First-principles data

With r2SCAN, we obtain for hexagonal Mn<sub>3</sub>Ti<sub>3</sub>SiAs<sub>2</sub> (space group P-62m) an absorption of a small sphere in water (400 to 700 nm) of 15 μm²/μm³ and an absorption of a small sphere in water (700 to 1350 nm) of 4.4 μm²/μm³. Calculations on cubic PtSr<sub>2</sub> (space group Fm-3m) with r2SCAN yield an absorption of a small sphere in water (400 to 700 nm) of 43 μm²/μm³ and an absorption of a small sphere in water (700 to 1350 nm) of 5.5 μm²/μm³. With r2SCAN, we obtain for Y5AsS4 (space group Immm) an absorption of a small sphere in water (400 to 700 nm) of 45 μm²/μm³ and an absorption of a small sphere in water (700 to 1350 nm) of 5.1 μm²/μm³. Calculations on ZrNiRhAu (space group Pmmm) with r2SCAN yield an absorption of a small sphere in water (400 to 700 nm) of 7.1 μm²/μm³ and an absorption of a small sphere in water (700 to 1350 nm) of 1.7 μm²/μm³. Calculations on Ca2AgZn4Si3 (space group P-4m2) with r2SCAN yield an absorption of a small sphere in water (400 to 700 nm) of 11 μm²/μm³ and an absorption of a small sphere in water (700 to 1350 nm) of 8.2 μm²/μm³. With r2SCAN, we obtain for YMgZr (space group Pmmn) an absorption of a small sphere in water (400 to 700 nm) of 15 μm²/μm³ and an absorption of a small sphere in water (700 to 1350 nm) of 3.7 μm²/μm³. With r2SCAN, we obtain for rhombohedral GaNiMgSr (space group R3m) an absorption of a small sphere in water (400 to 700 nm) of 35 μm²/μm³ and an absorption of a small sphere in water (700 to 1350 nm) of 6.2 μm²/μm³. Calculations on tetragonal Zn<sub>2</sub>Mg<sub>9</sub>Ba (space group I4<sub>1</sub>/amd) with r2SCAN yield an absorption of a small sphere in water (400 to 700 nm) of 9.8 μm²/μm³ and an absorption of a small sphere in water (700 to 1350 nm) of 2.4 μm²/μm³. Calculations on LaNi2Ir (space group R3m) with r2SCAN yield an absorption of a small sphere in water (400 to 700 nm) of 15 μm²/μm³ and an absorption of a small sphere in water (700 to 1350 nm) of 3.4 μm²/μm³. With r2SCAN, we obtain for monoclinic Zr<sub>2</sub>Mg<sub>3</sub>Sc (space group C2/m) an absorption of a small sphere in water (400 to 700 nm) of 16 μm²/μm³ and an absorption of a small sphere in water (700 to 1350 nm) of 4.4 μm²/μm³. Calculations on cubic CuNi<sub>3</sub>C (space group Pm-3m) with r2SCAN yield an absorption of a small sphere in water (400 to 700 nm) of 24 μm²/μm³ and an absorption of a small sphere in water (700 to 1350 nm) of 5.8 μm²/μm³. With r2SCAN+U, we obtain for tetragonal PaMn<sub>2</sub>O<sub>6</sub> (space group I4/mmm) an absorption of a small sphere in water (400 to 700 nm) of 9.3 μm²/μm³ and an absorption of a small sphere in water (700 to 1350 nm) of 16 μm²/μm³. Calculations on orthorhombic Zn<sub>2</sub>La<sub>3</sub>Si<sub>3</sub> (space group Cmcm) with r2SCAN yield an absorption of a small sphere in water (400 to 700 nm) of 16 μm²/μm³ and an absorption of a small sphere in water (700 to 1350 nm) of 6.2 μm²/μm³. Calculations on ScRuCu4 (space group F-43m) with r2SCAN yield an absorption of a small sphere in water (400 to 700 nm) of 12 μm²/μm³ and an absorption of a small sphere in water (700 to 1350 nm) of 2.9 μm²/μm³. Calculations on tetragonal Al<sub>3</sub>Cr<sub>4</sub> (space group I4/mmm) with r2SCAN yield an absorption of a small sphere in water (400 to 700 nm) of 8.4 μm²/μm³ and an absorption of a small sphere in water (700 to 1350 nm) of 2.6 μm²/μm³. Calculations on rhombohedral SnNi<sub>3</sub>Ca<sub>2</sub> (space group R-3m) with r2SCAN yield an absorption of a small sphere in water (400 to 700 nm) of 27 μm²/μm³ and an absorption of a small sphere in water (700 to 1350 nm) of 5.2 μm²/μm³. Calculations on MgTiPd (space group P4/nmm) with r2SCAN yield an absorption of a small sphere in water (400 to 700 nm) of 15 μm²/μm³ and an absorption of a small sphere in water (700 to 1350 nm) of 4.5 μm²/μm³. Calculations on SrPd3As2 (space group C2/m) with r2SCAN yield an absorption of a small sphere in water (400 to 700 nm) of 25 μm²/μm³ and an absorption of a small sphere in water (700 to 1350 nm) of 6.9 μm²/μm³. Calculations on tetragonal ordered YMg<sub>0.5</sub>Zn<sub>0.5</sub> (space group P4/mmm) with r2SCAN yield an absorption of a small sphere in water (400 to 700 nm) of 20 μm²/μm³ and an absorption of a small sphere in water (700 to 1350 nm) of 6.2 μm²/μm³. With r2SCAN, we obtain for monoclinic In<sub>7</sub>Cu<sub>4</sub>Y<sub>3</sub> (space group C2/m) an absorption of a small sphere in water (400 to 700 nm) of 15 μm²/μm³ and an absorption of a small sphere in water (700 to 1350 nm) of 4.3 μm²/μm³. Calculations on rhombohedral Sc<sub>8</sub>Ge<sub>3</sub>PS<sub>4</sub> (space group R-3m) with r2SCAN yield an absorption of a small sphere in water (400 to 700 nm) of 17 μm²/μm³ and an absorption of a small sphere in water (700 to 1350 nm) of 6.2 μm²/μm³. With r2SCAN, we obtain for hexagonal Al<sub>3</sub>RuHf<sub>3</sub>Si<sub>2</sub> (space group P-62m) an absorption of a small sphere in water (400 to 700 nm) of 10 μm²/μm³ and an absorption of a small sphere in water (700 to 1350 nm) of 4.6 μm²/μm³. With r2SCAN, we obtain for Hf3N2 (space group R-3c) an absorption of a small sphere in water (400 to 700 nm) of 19 μm²/μm³ and an absorption of a small sphere in water (700 to 1350 nm) of 7.1 μm²/μm³. Calculations on orthorhombic AuNiLa<sub>2</sub> (space group Pmn2<sub>1</sub>) with r2SCAN yield an absorption of a small sphere in water (400 to 700 nm) of 18 μm²/μm³ and an absorption of a small sphere in water (700 to 1350 nm) of 5.1 μm²/μm³. With r2SCAN, we obtain for orthorhombic Pd<sub>4</sub>Si (space group Fdd2) an absorption of a small sphere in water (400 to 700 nm) of 19 μm²/μm³ and an absorption of a small sphere in water (700 to 1350 nm) of 5.7 μm²/μm³. Calculations on tetragonal Al<sub>7</sub>ZnLa<sub>2</sub> (space group P4mm) with r2SCAN yield an absorption of a small sphere in water (400 to 700 nm) of 11 μm²/μm³ and an absorption of a small sphere in water (700 to 1350 nm) of 4.4 μm²/μm³. With r2SCAN, we obtain for YbAl2Ge2 (space group P-3m1) an absorption of a small sphere in water (400 to 700 nm) of 6.5 μm²/μm³ and an absorption of a small sphere in water (700 to 1350 nm) of 4.9 μm²/μm³. With r2SCAN, we obtain for tetragonal SnSc<sub>2</sub>YB (space group P4/mmm) an absorption of a small sphere in water (400 to 700 nm) of 11 μm²/μm³ and an absorption of a small sphere in water (700 to 1350 nm) of 4.2 μm²/μm³. With r2SCAN+rVV10, we obtain for monoclinic BiCdSb (space group C2/m) an absorption of a small sphere in water (400 to 700 nm) of 10 μm²/μm³ and an absorption of a small sphere in water (700 to 1350 nm) of 1.7 μm²/μm³. With r2SCAN, we obtain for orthorhombic Ti<sub>2</sub>BC (space group Cmcm) an absorption of a small sphere in water (400 to 700 nm) of 12 μm²/μm³ and an absorption of a small sphere in water (700 to 1350 nm) of 5.4 μm²/μm³. With r2SCAN, we obtain for rhombohedral Pt<sub>9</sub>Y<sub>2</sub>La (space group R-3m) an absorption of a small sphere in water (400 to 700 nm) of 12 μm²/μm³ and an absorption of a small sphere in water (700 to 1350 nm) of 4.1 μm²/μm³. Calculations on orthorhombic Pt<sub>4</sub>Ca<sub>3</sub>Si<sub>4</sub> (space group Immm) with r2SCAN yield an absorption of a small sphere in water (400 to 700 nm) of 26 μm²/μm³ and an absorption of a small sphere in water (700 to 1350 nm) of 6.1 μm²/μm³.